compound  symmetry  method  remark  ΔH_mix relative to SnSe2 (R-3m) and ZrSe2 (R-3m) [meV/atom]
Sn3ZrSe8  R-3m  HISS  doubtful: it includes the strain energy of another functional's geometry  46.64
ZrSnSe4  P2/m  HISS  doubtful: it includes the strain energy of another functional's geometry  57.22